r2SCAN with HSE06 band edges run on TiSnO₄ in Cm, Oᵢ (remark: further charges may be stable) finished: transition level above valence band (0/-2) = 2.37 eV, transition level below conduction band (0/-2) = 1.30 eV
r2SCAN+U run on YTi2O5 in Pmmn finished: magnetisation = 0.11 T, spin polarisation at Fermi level = 100 %